First-principles data

Calculations on Cd4SSe2Te (space group P-4m2) (-0.5% uniaxial strain along [001]) with Stillinger-Weber (force field) yield an energy difference ΔE with respect to the unstrained lattice of 0.137 meV per atom and a uniaxial tensile stress (negative in compression) of -0.306 GPa.

Calculations on C$_{3}$Ge$_{4}$Si (space group I$\bar{4}$2m) ((100) in-plane biaxial strain of +1.5%) with PET-MAD-S 1.6 (machine-learned potential) yield an energy difference ΔE with respect to the unstrained lattice of 4.931 meV per atom and a mean biaxial stress (tension positive) of 3.634 GPa.